Calculated properties

compound & symmetry & method & elastic constant C13 [GPa] & elastic constant C33 [GPa] & elastic constant C44 [GPa] & largest spin moment on one atom [μB] & Poisson's ratio (Hill average) & longitudinal speed of sound in a polycrystal [km/s] \\
\hline
CoMo₈ & No. 139 & r2SCAN & 174.5 & 441.5 & 107.8 & 1.986 & 0.312 & 6.366 \\